Computed values

1. Pb2Sn2MgSe5 (R3m): DFT (r2SCAN) density 6.619 g/cm³, mean distance to the nearest neighbour 2.958 Å, lattice constant a 4.222 Å, lattice constant c 52.22 Å, mean distance from the Se site to its 6 nearest neighbours 2.998 Å
2. monoclinic CdPb₂SnTe₃S (#6): DFT (r2SCAN) density 7.092 g/cm³, mean distance to the nearest neighbour 2.919 Å, lattice constant a 7.726 Å, lattice constant b 4.361 Å, lattice constant c 7.906 Å, β of the conventional cell 111.2 °
3. Hf3RhCo4Ir4 (P2/m): DFT (r2SCAN) density 15.57 g/cm³, mean distance to the nearest neighbour 2.678 Å, lattice constant a 5.463 Å, lattice constant b 3.882 Å, lattice constant c 8.671 Å, β of the conventional cell 107.7 °
4. cubic Lu₆In₂O (#225), +1% isotropic strain within the (001) plane: DFT (r2SCAN) density 10.21 g/cm³, mean distance to the nearest neighbour 2.570 Å, shortest distance from In to its first shell of neighbours 3.329 Å, longest distance from In to its first shell of neighbours 3.361 Å, strain normal to the (001) plane -0.917 %